Calculated properties

1. 60.1SnO2·23.1In2O3·16.8Ga2O3 glass: DFT (r2SCAN) (remark: a learned potential made the glass) static dielectric constant 15.4
2. 75SnO2-19Al2O3-6ZnO glass (mol%): DFT (r2SCAN) (remark: a learned potential made the glass) static dielectric constant 13.5